We ran PET-MAD, by classical dynamics at 300 K on Lu<sub>2</sub>In<sub>2</sub>Te<sub>3</sub>Se in R3m, #160 (temperature: 1200) and found that its linear CTE at room temperature (MD, universal potential) is 24.0 ×10⁻⁶ K⁻¹.